r²SCAN+rVV10 run on PtAuTe4 [P-3m1, no. 164], spin-restricted finished: E_f = -0.2 eV atom⁻¹
r²SCAN run on MgSn2Sb3 [Immm, no. 71] finished: bulk modulus K = 54 GPa
HSE run on InNbMoTe4 [Pbcm, no. 57] finished: V/N = 29 Å³ per atom
r²SCAN run on In2Ga3O7 [R-3m, no. 166] finished: magnetization M = 0.0 μ_B/atom
r²SCAN run on MgMnV(BO3)2 [Pnn2, no. 34] finished: E(lowest non-FM order) − E(FM) = -62 meV per magnetic atom
r²SCAN run on Fe4CoCu [P3m1] finished: bulk modulus K = 178 GPa
r²SCAN run on Ir2Sb5As [C2/m] finished: bulk modulus K = 112 GPa
HSE run on Ta2Co2InSb [P-4m2, no. 115], temperature: 300 finished: lattice part of the thermal conductivity parallel to c at 300 K (Boltzmann transport theory, HSE06 hybrid DFT) = 18.37 W/m·K
anisotropic Eliashberg theory in r²SCAN run on CaNiCuP2 [I-4m2, no. 119] finished: superconducting transition temperature from anisotropic Eliashberg theory with the r2SCAN functional = 0.0 K
r²SCAN run on K3WN3 [Cmcm, no. 63] finished: ρ = 4.10 g/cm^3, energy relative to the most stable decomposition products = -43 meV atom⁻¹, E_coh per atom = 4.14 eV atom⁻¹
r²SCAN run on ScCoSn [P-62m, no. 189] finished: ρ = 7.04 g/cm^3, energy relative to the most stable decomposition products = 41 meV atom⁻¹, E_coh per atom = 4.44 eV atom⁻¹, DOS(EF) = 0.40 per eV per atom
HSE run on Er2HfSeS4 [Pnma, no. 62] (remark: 4f levels left out) finished: calculated VBM–CBM gap = 1.8 eV